BiNSr₂Zn [P2₁/m, monoclinic], 300 K by r²SCAN+rVV10 => cutoff frequency for 50% of the phonon heat transport 35 cm⁻¹, cutoff frequency for 90% of the phonon heat transport 90 cm⁻¹